{"formula": "Pb6Se2SBr6", "sg": "C2/m", "xc": "LDA", "remark": "doubtful: it includes the strain energy of another functional's geometry", "ΔH_mix relative to Pb2SeBr2 (R-3m) and Pb2SBr2 (R-3m) [meV per atom]": 1.394}
{"formula": "Pb6SeS2Br6", "sg": "C2/m", "xc": "MACE-MPA-0 (machine-learned potential)", "remark": "doubtful: it includes the strain energy of another functional's geometry", "ΔH_mix relative to Pb2SeBr2 (R-3m) and Pb2SBr2 (R-3m) [meV per atom]": -0.063}